Relaxed structures from a DFT study of Li on Ga's site next to Si on Ga's site in GaN (P63mc)

They can include metastable forms and reference structures, such as a clean host or a free molecule. Learned potentials proposed many of the starting structures, and made any amorphous part.

A periodic cell (Ga148LiN150Si, net moment 1 μB), relaxed in r2SCAN:
300
Lattice="15.919 0 0 -7.9595 13.7863 0 0 0 15.5531" pbc="T T T"
Ga 7.955 4.598 -0.001
Ga 3.177 7.349 0.001
Ga 6.365 7.354 0.001
Ga -4.779 10.112 0
Ga 4.775 10.108 0.001
Ga -6.368 12.864 0
Ga 3.183 12.863 -0.001
N 9.552 1.839 1.947
N 12.736 1.848 1.915
N 11.152 4.591 1.915
N 0.007 1.829 1.954
N 3.185 1.838 1.953
N 6.369 1.839 1.953
N 1.607 4.599 1.956
N 4.783 4.597 1.954
N 7.961 4.598 1.952
N -3.189 7.364 1.954
N 0.01 7.364 1.956
N 3.187 7.355 1.956
N 6.369 7.354 1.954
N 9.553 7.351 1.951
N -4.78 10.113 1.955
N -1.591 10.112 1.953
N 1.597 10.116 1.954
N 4.777 10.111 1.954
N 7.959 10.11 1.953
N -6.368 12.863 1.955
N -3.184 12.868 1.953
N 0.002 12.869 1.953
N 3.186 12.868 1.952
N 6.367 12.87 1.951
N -1.582 4.601 2.146
Ga 1.596 0.914 2.59
Ga 4.776 0.92 2.589
Ga 7.96 0.92 2.589
Ga 11.147 0.921 2.574
Ga 14.328 0.926 2.576
Ga 0.039 3.66 2.579
Ga 3.192 3.678 2.589
Ga 6.371 3.677 2.592
Ga 9.555 3.679 2.574
Ga 12.711 3.663 2.579
Ga 1.593 6.435 2.59
Ga 4.777 6.435 2.592
Ga 7.961 6.435 2.591
Ga 11.149 6.431 2.576
Ga -1.587 6.477 2.579
Ga -3.187 9.198 2.59
Ga 0.005 9.198 2.589
Ga 3.185 9.192 2.592
Ga 6.368 9.192 2.592
Ga 9.551 9.19 2.591
Ga -4.776 11.949 2.592
Ga -1.592 11.949 2.589
Ga 4.777 11.949 2.591
Ga 7.959 11.949 2.591
Ga 1.594 11.951 2.592
N 1.593 0.918 4.547
N 4.777 0.92 4.545
N 7.962 0.921 4.545
N 11.146 0.921 4.533
N 14.326 0.921 4.536
N 0.008 3.673 4.549
N 3.188 3.677 4.547
N 6.37 3.677 4.546
N 9.554 3.678 4.533
N 12.733 3.675 4.542
N -1.591 6.443 4.549
N 1.593 6.435 4.549
N 4.777 6.434 4.547
N 7.96 6.434 4.546
N 11.144 6.432 4.536
N -3.185 9.194 4.547
N 0.002 9.195 4.547
N 3.184 9.192 4.547
N 6.368 9.191 4.546
N 9.551 9.191 4.546
N -4.775 11.949 4.547
N -1.591 11.95 4.545
N 4.776 11.949 4.546
N 7.959 11.949 4.546
N 1.593 11.951 4.546
Ga 0 1.834 5.182
Ga 3.185 1.839 5.184
Ga 6.368 1.839 5.183
Ga 9.555 1.84 5.177
Ga 12.736 1.833 5.178
Ga -1.586 4.599 5.169
Ga 1.599 4.598 5.186
Ga 4.778 4.596 5.185
Ga 7.962 4.595 5.181
Ga 11.139 4.6 5.178
Ga -3.188 7.356 5.182
Ga 0.005 7.358 5.186
Ga 3.185 7.354 5.184
Ga 6.368 7.353 5.184
Ga 9.552 7.353 5.181
Ga -4.776 10.111 5.184
Ga -1.591 10.112 5.184
Ga 1.593 10.112 5.185
Ga 4.776 10.111 5.184
Ga 7.959 10.11 5.184
Ga -6.367 12.867 5.184
Ga -3.183 12.868 5.184
Ga 0 12.868 5.183
Ga 3.184 12.87 5.181
Ga 6.368 12.869 5.181
N -0.003 1.84 7.141
N 3.183 1.839 7.139
N 6.367 1.838 7.138
N 9.553 1.84 7.136
N 12.735 1.837 7.132
N -1.591 4.596 7.126
N 1.588 4.594 7.142
N 4.775 4.595 7.14
N 7.962 4.594 7.138
N 11.142 4.596 7.132
N -3.184 7.35 7.141
N -0.004 7.351 7.142
N 3.182 7.352 7.139
N 6.367 7.352 7.138
N 9.553 7.351 7.138
N -4.777 10.109 7.139
N -1.592 10.11 7.139
N 1.591 10.11 7.14
N 4.775 10.11 7.138
N 7.959 10.11 7.139
N -6.369 12.867 7.139
N -3.184 12.867 7.138
N 0 12.867 7.138
N 3.183 12.871 7.138
N 6.367 12.87 7.138
Ga 1.592 0.919 7.776
Ga 4.775 0.919 7.777
Ga 7.959 0.919 7.774
Ga 11.144 0.921 7.776
Ga 14.325 0.92 7.778
Ga -0.006 3.679 7.781
Ga 3.182 3.676 7.78
Ga 6.367 3.676 7.777
Ga 9.553 3.677 7.776
Ga 12.737 3.678 7.756
Ga -1.593 6.428 7.781
Ga 1.591 6.433 7.779
Ga 4.774 6.434 7.778
Ga 7.959 6.433 7.774
Ga 11.143 6.432 7.778
Ga -3.184 9.191 7.776
Ga -0.002 9.19 7.78
Ga 3.183 9.19 7.778
Ga 6.366 9.191 7.777
Ga 9.551 9.19 7.776
Ga -4.776 11.948 7.777
Ga -1.593 11.948 7.777
Ga 1.591 11.948 7.777
Ga 4.775 11.948 7.774
Ga 7.958 11.949 7.776
N 1.587 0.921 9.729
N 4.773 0.919 9.731
N 7.959 0.92 9.728
N 11.149 0.925 9.738
N 14.318 0.925 9.738
N -0.018 3.681 9.742
N 3.176 3.678 9.733
N 6.368 3.677 9.732
N 9.559 3.679 9.738
N 12.733 3.676 9.704
N -1.597 6.416 9.742
N 1.587 6.431 9.731
N 4.773 6.433 9.731
N 7.958 6.433 9.728
N 11.144 6.423 9.738
N -3.185 9.187 9.729
N -0.003 9.184 9.733
N 3.182 9.189 9.731
N 6.366 9.19 9.73
N 9.55 9.187 9.731
N -4.778 11.947 9.73
N -1.593 11.946 9.731
N 1.592 11.948 9.732
N 4.774 11.948 9.728
N 7.955 11.95 9.731
Ga 0 1.84 10.373
Ga 3.18 1.839 10.373
Ga 6.365 1.838 10.369
Ga 9.548 1.836 10.368
Ga 12.734 1.857 10.36
Ga -1.615 4.583 10.387
Ga 1.581 4.595 10.377
Ga 4.771 4.595 10.371
Ga 7.959 4.597 10.368
Ga 11.158 4.586 10.36
Ga -0.006 7.344 10.377
Ga 9.55 7.349 10.368
Ga -3.183 7.352 10.373
Ga 3.179 7.35 10.372
Ga 6.365 7.352 10.369
Ga -4.777 10.108 10.37
Ga -1.594 10.107 10.373
Ga 1.589 10.106 10.371
Ga 4.773 10.108 10.369
Ga 7.957 10.109 10.369
Ga -6.37 12.868 10.37
Ga -3.186 12.867 10.371
Ga -0.002 12.866 10.369
Ga 3.184 12.867 10.368
Ga 6.363 12.869 10.368
N -0.006 1.838 12.317
N 3.178 1.84 12.323
N 6.367 1.839 12.321
N 9.55 1.838 12.319
N 12.73 1.98 12.349
N 11.263 4.52 12.349
N 1.555 4.591 12.324
N 4.771 4.594 12.323
N 7.983 4.592 12.321
N -3.188 7.349 12.317
N -0.023 7.323 12.324
N 3.176 7.349 12.323
N 6.368 7.35 12.322
N 9.564 7.329 12.321
N -4.778 10.107 12.32
N -1.594 10.105 12.323
N 1.588 10.107 12.323
N 4.773 10.113 12.322
N 7.958 10.109 12.322
N -6.372 12.867 12.32
N -3.186 12.867 12.323
N 0 12.867 12.321
N 3.192 12.89 12.321
N 6.353 12.89 12.321
N -1.745 4.508 12.379
Ga 1.588 0.919 12.97
Ga 4.771 0.921 12.963
Ga 7.954 0.916 12.963
Ga 11.137 0.936 12.972
Ga 14.333 0.94 12.969
Ga -0.025 3.659 13.023
Ga 3.166 3.679 12.97
Ga 6.369 3.677 12.962
Ga 9.563 3.663 12.972
Si 12.71 3.662 12.978
Ga -1.62 6.421 13.023
Ga 1.58 6.427 12.973
Ga 4.771 6.433 12.964
Ga 7.96 6.431 12.965
Ga 11.164 6.429 12.969
Ga -3.186 9.188 12.97
Ga -0.007 9.175 12.97
Ga 3.18 9.188 12.964
Ga 6.365 9.19 12.962
Ga 9.553 9.184 12.961
Ga -4.78 11.946 12.963
Ga -1.593 11.944 12.963
Ga 1.593 11.95 12.962
Ga 4.773 11.95 12.965
Ga 7.954 11.954 12.961
N 12.628 3.615 14.7
N 1.598 0.901 14.917
N 4.776 0.919 14.915
N 7.958 0.919 14.913
N 11.138 0.906 14.912
N 14.326 0.917 14.909
N 0.053 3.637 14.919
N 3.196 3.68 14.917
N 6.369 3.678 14.912
N 9.537 3.679 14.912
N 1.594 6.435 14.919
N 4.776 6.436 14.915
N 7.957 6.435 14.914
N 11.141 6.434 14.909
N -1.6 6.5 14.919
N -3.197 9.206 14.917
N 0.009 9.2 14.917
N 3.186 9.191 14.915
N 6.366 9.19 14.914
N 9.547 9.189 14.912
N -4.778 11.947 14.914
N -1.592 11.949 14.915
N 1.593 11.949 14.912
N 4.776 11.946 14.914
N 7.955 11.947 14.912
Li -1.617 4.582 15.353
Ga 3.178 1.842 15.549
Ga 9.551 1.838 15.548
Ga 0.006 1.858 15.546
Ga 12.737 1.863 15.504
Ga 1.566 4.585 15.545
Ga 11.166 4.586 15.504
Ga -3.164 7.349 15.546
Ga -0.023 7.336 15.545
Ga -1.592 10.104 15.549
Ga 6.366 1.839 15.551
Ga 4.775 4.596 15.551
Ga 9.553 7.35 15.55
Ga 1.592 10.11 15.551
Ga 7.957 10.109 15.551
Ga -3.186 12.867 15.551
Ga 0 12.865 15.551
Ga 6.366 12.871 15.55

A periodic cell (Ga148LiN150Si, charge -1), relaxed in r2SCAN:
300
Lattice="15.919 0 0 -7.9595 13.7863 0 0 0 15.5531" pbc="T T T"
Ga 6.366 1.84 0
Ga 4.773 4.596 0
Ga 7.96 4.597 0.002
Ga 3.173 7.347 0.001
Ga 9.559 7.348 -0.001
Ga 6.366 7.353 0.002
Ga -4.776 10.11 0.002
Ga 1.59 10.109 0
Ga 4.774 10.109 0.002
Ga 7.958 10.11 0
Ga -6.368 12.868 0.002
Ga -3.186 12.867 -0.001
Ga 0 12.866 0
Ga 3.185 12.868 0.002
Ga 6.366 12.878 -0.001
N 9.55 1.838 1.949
N 12.732 1.851 1.92
N 11.152 4.588 1.92
N 0.004 1.834 1.953
N 3.184 1.838 1.953
N 6.368 1.839 1.954
N -1.598 4.593 2.014
N 1.596 4.596 1.954
N 4.779 4.596 1.956
N 7.961 4.596 1.955
N -3.187 7.36 1.953
N 0.002 7.358 1.954
N 3.185 7.354 1.956
N 6.368 7.354 1.956
N 9.552 7.351 1.952
N -4.778 10.112 1.957
N -1.593 10.112 1.953
N 1.593 10.114 1.956
N 4.776 10.111 1.956
N 7.959 10.111 1.954
N -6.368 12.865 1.957
N -3.184 12.868 1.954
N 0 12.869 1.954
N 3.184 12.869 1.955
N 6.366 12.87 1.952
Ga 1.585 0.925 2.588
Ga 4.772 0.921 2.589
Ga 7.961 0.921 2.59
Ga 11.153 0.93 2.576
Ga 14.326 0.935 2.573
Ga -0.033 3.697 2.56
Ga 3.174 3.681 2.586
Ga 6.368 3.678 2.592
Ga 9.565 3.681 2.576
Ga 12.771 3.698 2.573
Ga -1.592 6.396 2.56
Ga 1.582 6.429 2.583
Ga 4.772 6.433 2.59
Ga 7.962 6.434 2.59
Ga 11.156 6.426 2.573
Ga -3.183 9.183 2.588
Ga -0.002 9.182 2.586
Ga 3.181 9.19 2.59
Ga 6.367 9.192 2.592
Ga 9.553 9.189 2.59
Ga -4.777 11.948 2.592
Ga -1.593 11.945 2.589
Ga 1.593 11.949 2.592
Ga 4.776 11.952 2.59
Ga 7.958 11.952 2.59
N 1.592 0.917 4.547
N 4.776 0.919 4.545
N 7.96 0.92 4.546
N 11.143 0.919 4.536
N 14.324 0.92 4.537
N 0.01 3.67 4.549
N 3.187 3.677 4.546
N 6.368 3.677 4.547
N 9.55 3.677 4.536
N -1.593 6.447 4.549
N 1.591 6.434 4.547
N 4.776 6.434 4.547
N 7.959 6.434 4.547
N 11.142 6.431 4.537
N -3.186 9.194 4.547
N 0.001 9.195 4.546
N 3.184 9.192 4.547
N 6.367 9.191 4.547
N 9.55 9.191 4.546
N -4.776 11.949 4.548
N -1.592 11.95 4.546
N 1.592 11.95 4.547
N 4.775 11.949 4.547
N 7.958 11.948 4.546
N 12.721 3.669 4.553
Ga -1.59 4.598 5.146
Ga -0.002 1.845 5.176
Ga 3.181 1.84 5.18
Ga 6.367 1.839 5.182
Ga 9.555 1.841 5.177
Ga 12.734 1.841 5.176
Ga 1.587 4.592 5.178
Ga 4.773 4.595 5.182
Ga 7.962 4.594 5.18
Ga 11.144 4.594 5.176
Ga -3.18 7.349 5.176
Ga 9.556 7.35 5.179
Ga -0.006 7.351 5.178
Ga 3.179 7.351 5.18
Ga 6.366 7.352 5.183
Ga -4.775 10.11 5.182
Ga -1.592 10.108 5.18
Ga 1.59 10.11 5.182
Ga 4.774 10.111 5.183
Ga 7.959 10.111 5.183
Ga -6.369 12.869 5.182
Ga -3.184 12.868 5.182
Ga -0.001 12.868 5.182
Ga 3.183 12.871 5.18
Ga 6.366 12.874 5.179
N -0.004 1.837 7.14
N 3.183 1.838 7.137
N 6.367 1.838 7.139
N 9.552 1.839 7.138
N 12.733 1.833 7.135
N -1.593 4.596 7.12
N 1.59 4.595 7.14
N 4.775 4.595 7.139
N 7.96 4.594 7.139
N 11.137 4.597 7.134
N -3.188 7.351 7.14
N -0.002 7.353 7.14
N 3.183 7.353 7.136
N 6.367 7.353 7.138
N 9.551 7.352 7.137
N -4.778 10.11 7.138
N -1.593 10.111 7.137
N 1.591 10.111 7.139
N 4.774 10.111 7.138
N 7.958 10.11 7.139
N -6.369 12.867 7.138
N -3.185 12.868 7.138
N -0.001 12.868 7.139
N 3.182 12.87 7.139
N 6.366 12.869 7.137
Ga 12.738 3.679 7.747
Ga 1.589 0.921 7.773
Ga 4.773 0.92 7.777
Ga 7.959 0.92 7.774
Ga 11.145 0.921 7.777
Ga 14.324 0.921 7.776
Ga -0.009 3.68 7.771
Ga 3.179 3.677 7.776
Ga 6.366 3.677 7.776
Ga 9.553 3.678 7.777
Ga -1.593 6.425 7.771
Ga 1.589 6.433 7.773
Ga 4.773 6.434 7.776
Ga 7.959 6.434 7.774
Ga 11.143 6.432 7.776
Ga -3.185 9.189 7.773
Ga -0.002 9.188 7.776
Ga 3.182 9.19 7.776
Ga 6.366 9.191 7.776
Ga 9.551 9.19 7.776
Ga -4.777 11.948 7.776
Ga -1.594 11.947 7.777
Ga 1.591 11.948 7.776
Ga 4.775 11.949 7.774
Ga 7.958 11.949 7.776
N 1.589 0.92 9.726
N 4.773 0.92 9.731
N 7.96 0.92 9.73
N 11.148 0.925 9.74
N 14.317 0.924 9.736
N -0.017 3.681 9.735
N 3.178 3.677 9.73
N 6.368 3.678 9.732
N 9.558 3.679 9.74
N 12.732 3.676 9.698
N -1.597 6.418 9.735
N 1.59 6.433 9.724
N 4.774 6.434 9.73
N 7.958 6.433 9.729
N 11.142 6.424 9.736
N -3.185 9.19 9.726
N -0.003 9.187 9.73
N 3.182 9.19 9.73
N 6.366 9.191 9.731
N 9.55 9.188 9.731
N -4.778 11.948 9.73
N -1.593 11.947 9.731
N 1.593 11.949 9.732
N 4.774 11.948 9.729
N 7.955 11.95 9.731
Ga -0.001 1.842 10.369
Ga 3.179 1.84 10.373
Ga 6.365 1.839 10.37
Ga 9.549 1.838 10.371
Ga 12.735 1.86 10.359
Ga -1.615 4.583 10.382
Ga 1.581 4.597 10.371
Ga 4.77 4.595 10.371
Ga 7.961 4.597 10.37
Ga 11.161 4.586 10.359
Ga -0.005 7.344 10.371
Ga 9.552 7.348 10.369
Ga -3.182 7.352 10.369
Ga 3.178 7.35 10.371
Ga 6.365 7.352 10.37
Ga -4.775 10.108 10.371
Ga -1.593 10.106 10.373
Ga 1.588 10.106 10.371
Ga 4.772 10.109 10.37
Ga 7.958 10.11 10.37
Ga -6.37 12.87 10.371
Ga -3.186 12.867 10.372
Ga -0.002 12.866 10.37
Ga 3.185 12.869 10.37
Ga 6.363 12.871 10.369
N -0.005 1.836 12.307
N 3.178 1.841 12.323
N 6.368 1.84 12.322
N 9.552 1.839 12.321
N 12.732 1.982 12.345
N 11.265 4.522 12.345
N 1.559 4.595 12.312
N 4.773 4.594 12.322
N 7.985 4.593 12.323
N -0.018 7.326 12.312
N 9.564 7.33 12.322
N -3.189 7.351 12.307
N 3.179 7.351 12.322
N 6.369 7.35 12.322
N -4.778 10.108 12.32
N -1.593 10.105 12.323
N 1.589 10.109 12.322
N 4.774 10.114 12.323
N 7.958 10.11 12.323
N -6.372 12.868 12.32
N -3.185 12.867 12.324
N 0 12.868 12.322
N 3.193 12.892 12.323
N 6.353 12.891 12.322
N -1.744 4.509 12.365
Ga 1.584 0.924 12.972
Ga 4.77 0.922 12.965
Ga 7.956 0.918 12.965
Ga 11.142 0.941 12.977
Ga 14.334 0.945 12.97
Ga -0.024 3.663 13.021
Ga 3.162 3.682 12.971
Ga 6.37 3.678 12.964
Ga 9.569 3.666 12.977
Si 12.717 3.667 12.981
Ga -1.617 6.421 13.021
Ga 1.578 6.427 12.97
Ga 4.77 6.433 12.965
Ga 7.962 6.432 12.967
Ga 11.169 6.428 12.97
Ga -3.185 9.183 12.972
Ga -0.007 9.171 12.971
Ga 3.18 9.188 12.965
Ga 6.365 9.191 12.964
Ga 9.555 9.184 12.963
Ga -4.78 11.947 12.965
Ga -1.593 11.943 12.965
Ga 1.594 11.951 12.964
Ga 4.774 11.952 12.967
Ga 7.954 11.956 12.963
N 12.626 3.614 14.695
N 1.597 0.9 14.917
N 4.776 0.92 14.916
N 7.959 0.92 14.915
N 11.141 0.909 14.915
N 14.326 0.92 14.907
N 0.062 3.636 14.894
N 3.199 3.682 14.916
N 6.371 3.679 14.914
N 9.54 3.681 14.915
N 1.595 6.436 14.914
N 4.777 6.437 14.916
N 7.958 6.436 14.916
N 11.142 6.434 14.907
N -1.597 6.509 14.894
N -3.198 9.206 14.917
N 0.012 9.203 14.916
N 3.187 9.192 14.916
N 6.367 9.191 14.915
N 9.548 9.189 14.913
N -4.779 11.947 14.915
N -1.592 11.949 14.916
N 4.776 11.947 14.916
N 7.955 11.947 14.914
N 1.595 11.951 14.914
Ga 3.174 1.845 15.548
Ga 0.003 1.876 15.547
Ga 12.744 1.877 15.514
Li -1.587 4.599 15.528
Ga 1.554 4.582 15.544
Ga 11.18 4.585 15.514
Ga -3.15 7.338 15.548
Ga -0.032 7.328 15.544
Ga -1.592 10.1 15.548
Ga 9.555 1.841 15.55
